DFT results

| formula | space group | method | volume per atom [A^3/atom] |
|---|---|---|---|
| MgCNi3 | No. 221 | DFT (PBE) | 11.1 |